Compound; System; Theory; Remark; Result
free-standing Hf0.5Zr0.5O2 slab (parent phase: polar orthorhombic Pca21, orientation: (010), cation layers: 6); polar axis c, Hf and Zr in alternate planes, in-plane lattice relaxed, with areas as cut, bare; r²SCAN+rVV10; not checked against measurements; "mean cation–anion bond length in cation layer 1 (numbered from the surface, average of the two faces) 2.080 Å; mean cation–anion bond length in cation layer 2 (numbered from the surface, average of the two faces) 2.138 Å; mean cation–anion bond length in cation layer 3 (numbered from the surface, average of the two faces) 2.146 Å"
free-standing HfO2 slab (parent phase: polar orthorhombic Pca21, orientation: (111), cation layers: 8); uncapped clean surfaces, c-axis polar; r²SCAN+rVV10; not checked against measurements; "mean metal–ligand bond distance ⟨d⟩ in metal layer 1 numbered from the positive polar face 2.104 Å; mean metal–ligand bond distance ⟨d⟩ in metal layer 2 numbered from the positive polar face 2.122 Å; mean metal–ligand bond distance ⟨d⟩ in metal layer 3 numbered from the positive polar face 2.123 Å; mean metal–ligand bond distance ⟨d⟩ in metal layer 4 numbered from the positive polar face 2.123 Å; mean metal–ligand bond distance ⟨d⟩ in metal layer 5 numbered from the positive polar face 2.123 Å; mean metal–ligand bond distance ⟨d⟩ in metal layer 6 numbered from the positive polar face 2.122 Å"
a free-standing (100) film of 6 cation layers cut from polar orthorhombic (Pca21) ZrO2; polar axis c, with 1 HCl taken up on each face per 26 Å² cell; r²SCAN+rVV10; not checked against measurements; "mean cation–anion bond length in cation layer 1 (numbered from the surface, average of the two faces) 2.159 Å; mean cation–anion bond length in cation layer 2 (numbered from the surface, average of the two faces) 2.137 Å; mean cation–anion bond length in cation layer 3 (numbered from the surface, average of the two faces) 2.143 Å"